Calculated properties

The point defect N$_{S}$ (site 2 of 3) in a sheet of HfPt$_2$S$_3$Se$_3$ (site fraction 1/9) was studied in HSE06 (remark: doubtful: it includes the strain energy of another functional's geometry), where its substitution energy equals 3.38 eV.
Within HSE06, La$_2$Os$_4$Ga$_3$CuC$_2$ (I4mm, #107) is found to have a computed band gap of 0.00 eV.
Mg$_2$Y$_3$ (P4/mmm, #123) was studied in MEAM (force field), where its shear modulus (Hill average) equals 21.26 GPa, its Young's modulus (Hill average) equals 55.04 GPa, its elastic constant C11 equals 66.23 GPa, its elastic constant C12 equals 33.11 GPa, its elastic constant C13 equals 37.00 GPa and its elastic constant C33 equals 55.79 GPa.
Within HSE06, LaAuSi (P-6m2) (remark: doubtful: it includes the strain energy of another functional's geometry) is found to have a formation energy of -0.91 eV per atom.
A neutral Cl vacancy in cubic Fr2AgInCl6 (Fm-3m) (relative to the pure elements, supercell of 40 atoms) was studied in LDA (remark: doubtful: it includes the strain energy of another functional's geometry), where its formation energy equals 2.58 eV.
Within SevenNet-0 (machine-learned potential), W$_4$NbMoGe$_4$Si$_8$ (Amm2, #38) is found to have a volume of 14.5 Å³ per atom.
MgAg$_2$GeSe$_4$ (C2, #5) was studied in PBEsol, where its onset of strong absorption (10 per μm) equals 1.512 eV, its reflectance at 589 nm equals 24.24 %, its refractive index at 589 nm equals 2.482, its extinction coefficient at 589 nm equals 0.990, its refractive index at 193 nm equals 1.881 and its extinction coefficient at 193 nm equals 2.047.
W$_3$MoS$_2$Se$_4$Te$_2$ (P3m1, #156) was studied in HSE06+D3(BJ), where its computed gap between filled and empty levels equals 0.328 eV.
USOCl$_2$ (R3m, #160) was studied in LDA+U (remark: doubtful), where its hole mass (harmonic mean over directions) equals 5.237 m_e.
Within r²SCAN, ScZrN$_2$(11$\bar{2}$0) surface (R$\bar{3}$m, #166) (slab thickness = 8.0 Å) is found to have a surface energy of 2.96 J/m².
The point defect Ni$_{Pd}$ in Pd$_2$AgSn (Fm$\bar{3}$m, #225) (25% Ni-doped) was studied in HSE06, where its density of states within about 0.4 eV of the Fermi level equals 0.339 states/eV per atom.
Within MS-B86bl, the point defect Ag$_{Pd}$ in Rh$_7$Pd (Fm$\bar{3}$m, #225) (site fraction 1/4) is found to have a density of states within about 0.4 eV of the Fermi level of 1.453 states/eV per atom.
The point defect Pt$_{Pd}$ (next to 10 Cu and 2 Pd) in Pd$_5$Cu$_7$ (C2/m, #12) (20% Pt-doped) was studied in r2SCAN+D3(BJ), where its density of states within about 0.4 eV of the Fermi level equals 0.490 states/eV per atom.
Within PET-MAD-S 1.6 (machine-learned potential), the (010) surface of SrSb2 (P21/m) (8.7 Å film) is found to have a surface energy of 0.52 J/m².
Within r²SCAN, W substituting for Ta in Mg4AlTaO8 (F-43m) (1 in 4) is found to have a lattice constant a of 8.359 Å, a mean distance from the doped site to its 4 nearest neighbours of 1.857 Å and a change in volume per atom of -0.083 %.
Ba4MgZnBi4 (I222) was studied in PET-OMat-S (machine-learned potential), where its transverse speed of sound in a polycrystal equals 1.486 km/s and its elastic Debye temperature equals 144.4 K.
A sheet of MgBi$_2$Te$_4$ (R$\bar{3}$m, #166) (2-layer) was studied in HSE06+D3, where its cleavage energy equals 0.23 J/m².
Within HISS, a (110) film of BaSrIn (approx. thickness 14 Å, Na instead of the outermost Ba) is found to have a density of states within about 0.2 eV of the Fermi level of 1.116 states/eV per atom.
Within HSE06, Ta$_2$SnO$_6$(010) surface (C2/m, #12) (slab thickness = 7.7 Å) is found to have an ionization energy of 6.23 eV.
Ca$_2$AlGa$_7$ (C222, #21) was studied in PBEsol, where its mean distance from Ga to its 4 nearest neighbours equals 2.566 Å.
Within HSE06, the point defect Cu$_{i}$[0] in Rb$_2$CuF$_5$ (P4/mmm, #123) (supercell size: 32 atoms) (remark: doubtful) is found to have a computed widest gap near the Fermi level of 2.622 eV.
Within TM, WP2 (C2/m) is found to have a density of states within about 0.4 eV of the Fermi level of 0.320 states/eV per atom.
Within PBEsol, NbNi$_2$Al$_5$(100) surface (I4/mmm, #139) (slab thickness = 7.9 Å) is found to have a work function of 4.45 eV.
Within HSE06, the point defect Mo$_{Zr}$ (site 3 of 3) in Zr$_5$C$_3$N$_2$ (C2/m, #12) (site fraction 1/15) is found to have a density of states within about 0.4 eV of the Fermi level of 0.198 states/eV per atom.
GaMoO$_4$F(001) surface (P4/nmm, #129) (slab thickness = 8.0 Å) was studied in PET-MAD-S 1.6 (machine-learned potential), where its surface energy equals 0.30 J/m².
Within MEAM (force field), NiAl$_5$ (P$\bar{3}$m1, #164) is found to have an elastic constant C44 of 38.11 GPa, a Poisson's ratio (Hill average) of 0.350, a longitudinal speed of sound in a polycrystal of 6.134 km/s, a transverse speed of sound in a polycrystal of 2.949 km/s and an elastic Debye temperature of 397.6 K.
V$_3$AsN(110) surface (Cmcm, #63) (slab thickness = 11.7 Å) was studied in HSE06 (remark: doubtful: it includes the strain energy of another functional's geometry), where its surface energy equals 1.82 J/m².
A neutral Cr-on-Al antisite in WCrFeAl (F-43m) (32-atom cell) was studied in OFR2 (remark: doubtful), where its density of states within about 0.4 eV of the Fermi level equals 0.726 states/eV per atom, its spin polarisation near the Fermi level equals -53.70 %, its net spin moment of the cell equals 5.099 μB and its largest spin moment on one atom equals 0.799 μB.
The point defect Sn$_{Ga}$ (site 2 of 4) in Ga$_4$Al$_4$As$_5$Sb$_3$ (P3m1, #156) (site fraction 1/12) was studied in r²SCAN, where its substitution energy equals 1.21 eV.
The point defect Fe$_{Cu}$ (site 1 of 2) in TiCu$_2$ (P6$_3$/mmc, #194) (site fraction 1/24) was studied in PBEsol (remark: doubtful), where its density of states within about 0.4 eV of the Fermi level equals 1.056 states/eV per atom, its spin polarisation near the Fermi level equals 24.74 %, its net spin moment of the cell equals 13.54 μB and its largest spin moment on one atom equals 1.716 μB.
Within PBEsol, the point defect Va$_{Ba}$[0] in Ba$_2$Ga$_7$Sn (P$\bar{4}$m2, #115) (30-atom host supercell, chemical potentials taken from the elemental phases) is found to have a formation energy of 3.08 eV.
Within HSEsol, NaLiCuAs (Ama2, #40) is found to have a hole mass (harmonic mean over directions) of 0.429 m_e.